First-principles data

At the SOGGA level, the (001) surface of Pt4In [Imma] (6.9 Å film) shows a work function of 4.70 eV.
According to DFT (r2SCAN), a Ca2W2N5(001) slab [C2/m] (t_film = 11.4 Å) has a work function of 2.70 eV.
According to MS-B86bl, a Pd2SnP(100) slab [Pnma] (t_film = 13.8 Å) has a work function of 4.26 eV.
At the r2SCAN+SOC level, an IrGaGe2(110) slab [Cmcm] (t_film = 3.6 Å) shows a work function of 4.49 eV.
At the hybrid DFT (HSE06) level, a (010) film of Hf3Pt2PdZnIn2 (about 13 Å thick ({10-10} on the underlying hexagonal axes)) shows a work function of 4.30 eV.
At the vdW-DF-cx level, a sheet of WReS4 [Pmmn] (2 layers) shows a work function of 4.31 eV.
According to r2SCAN+SOC, a ZrAuCu(11-20) slab [P-6m2] (t_film = 13.4 Å) has a work function of 4.33 eV.
At the hybrid DFT (HSE06) level, a MnRhCoGa(110) slab [F-43m] (t_film = 4.1 Å) (remark: doubtful) shows a work function of 4.57 eV.
At the hybrid DFT (HSE06) level, a RuAl2(001) slab [I4/mmm] (t_film = 12.6 Å) (remark: doubtful) shows a work function of 2.70 eV.
According to DFT (PBEsol), the (11-20) surface of Nb2V2CN3 [P3m1] (7.2 Å film) has a work function of 3.92 eV.
According to WC, the (11-20) surface of Cs3RbNa2As2 [P3m1] (8.1 Å film) (remark: doubtful) has a work function of 1.33 eV.
According to DFT (LDA), a film with its surfaces parallel to the (001) planes of CaCo4Sn6 (around 9 Å in thickness, indices relative to the ordered structure's axes) has a work function of 4.85 eV.
At the r2SCAN+SOC level, a Sc2SiTe(10-10) slab [R-3m] (t_film = 6.8 Å) shows a work function of 3.10 eV.
According to DFT (PBEsol), the (11-20) surface of NiAs-type CoSb [P63/mmc] (7.6 Å film) has a work function of 4.77 eV.
According to DFT (PBEsol), a Fe5CoNi4(110) slab [P4/mmm] (t_film = 7.0 Å) has a work function of 4.77 eV.
According to hybrid DFT (HSE06), an Y2CoAg(110) slab [P4/mmm] (t_film = 4.7 Å) (remark: doubtful) has a work function of 2.94 eV.